With r²SCAN, we obtain for the (110) surface of Gd4Au2O9 (Pbcn) a surface formation energy of 1.23 J/m².
Calculations on scheelite ScVO4(001) with HSE06, as a correction to r2SCAN+rVV10 yield a HSE06 ionisation potential (IP) of 8.78 eV and a HSE06 electron affinity of the most stable surface of 4.81 eV.
With r2SCAN+rVV10, we obtain for LaDyO2Cl2 (Pmma, no. 51) a ΔH_f of -3.56 eV atom⁻¹.
Calculations on Cs8As2Se7 (P-1, no. 2) with r2SCAN+rVV10 yield a bulk elastic modulus of 12 GPa.
Calculations on Er2V2O7 (Fd-3m) with HSE06 (remark: 4f levels left out) yield a calculated minimum direct band gap of 2.35 eV.
With PBEsol, we obtain for RbBi3O5 (Pc, no. 7) a ΔH_f of -1.25 eV atom⁻¹.
Calculations on Bi7Ge6SbO24 (R3, no. 146) with HSE06 yield an atomic volume of 15.7 Å3/atom.
With r²SCAN, we obtain for Hg5Ga16Ge3As24(010) (Pmm2, no. 25) a surface formation energy of 0.53 J/m².
With r2SCAN+rVV10, we obtain for GdHg8P15 (P1, no. 1) an atomic volume of 22.4 Å3/atom.
With r2SCAN+rVV10, we obtain for Bi12Hf9Te16 (P-3, no. 147) a shear modulus G of 10 GPa and an elastic modulus of 28 GPa.
Calculations on Ba2Pr2Bi3 (R-3m, no. 166) with r2SCAN+rVV10 yield an E_exf of 34.1 meV/Å² and an exfoliation energy excluding the vdW contribution of 27.1 meV/Å².
With r²SCAN, we obtain for K2Pd5AlAs2 (I4/mmm, no. 139) a magnetic moment per atom of 0.00 μ_B/atom.
Calculations on AuGeAsTe (R3m, no. 160) with r2SCAN+rVV10 yield an atomic volume of 27.0 Å3/atom.
With r²SCAN, we obtain for Zr10Ni4Pt6In6Sb3Te (P1, no. 1) a shear modulus G of 57 GPa and an elastic modulus of 150 GPa.
Calculations on OsIr3 (P63/mmc, no. 194) with r²SCAN yield an atomic volume of 14.2 Å3/atom.
With r2SCAN+rVV10, we obtain for K2Br (P63/mmc, no. 194) an E_exf of 30.2 meV/Å² and an exfoliation energy excluding the vdW contribution of 27.3 meV/Å².
Calculations on BeInAl2AsSe3S (P1) with r²SCAN yield a calculated energy gap of 2.73 eV.
Calculations on In25Se24 (C2/m) with r2SCAN+rVV10 yield a shear modulus G of 12 GPa and an elastic modulus of 30 GPa.
Calculations on InAlTe2 (P63mc) with the study of doping limits (r2SCAN+rVV10, against HSE06's band edges) yield a p-type doping limit above the VBM of -0.52 eV and a depth of the n-type pinning level below the bottom of the conduction band of 0.07 eV.
Calculations on the point defect Li_i in Mg25SnSe27 (Cm, no. 8) with r2SCAN+rVV10 (remark: may include the filling of a band) yield an E_b of one added Li atom of 2.59 eV and an intercalation voltage for one added Li atom of 2.59 V.
With r²SCAN, we obtain for Mg8Zn3GaSe12(112) (P1, no. 1) a surface formation energy of 0.47 J/m².
Calculations on the point defect H_i in CaMn2P2 (P-3m1, no. 164) with r²SCAN yield an E_b of one added H atom of -0.56 eV, a relaxation volume of one H interstitial of -0.6 Å3 and a net spin moment change of the simulation cell after inserting one hydrogen atom of 1 μ_B.
Calculations on MgMnO2 (I41/amd) with r2SCAN+U yield a bulk elastic modulus of 163 GPa.
With r²SCAN, we obtain for Nb6O(1-20) (P-1, no. 2) an E_vac − E_F of 4.14 eV.
Calculations on Li11CuZr4Nb4Te8O48 (P1, no. 1) with r2SCANh yield an atomic volume of 11.0 Å3/atom.
With r2SCAN+rVV10, we obtain for Cu2Nb2Se3S (P21/c, no. 14) (spin polarization neglected) a density of 6.76 g/cc, a cohesive energy E_c of 4.89 eV atom⁻¹ and a density of states at the Fermi energy of 0.032 per eV per atom.
Calculations on NaSbTe2 (R-3m, no. 166) with GLLB-SC yield a calculated E_g,dir − E_g (GLLB-SC) of 0.26 eV.
With r²SCAN, we obtain for SrLaMgSbO6(112) (Pc, no. 7) a surface formation energy of 1.41 J/m².
Calculations on Lu2Os2O7 (Fd-3m) with r²SCAN yield a ΔH_f of -2.33 eV atom⁻¹.
Calculations on Ba2P (R-3m, no. 166) with r²SCAN (remark: the magnetic order is undecided) yield a largest site-resolved magnetic moment of 0.05 μ_B, a magnetisation μ_0M of 0.07 T and an abs(P(E_F)) of 28 %.
Calculations on NiPd3AlSi3(11-23) (R3, no. 146) (spin polarization neglected) with r²SCAN yield a surface formation energy of 0.88 J/m².
Calculations on K14Zn3As6O(3-1-21) (R-3, no. 148) with r2SCAN+rVV10 (remark: may be polar) yield a surface formation energy of 0.27 J/m².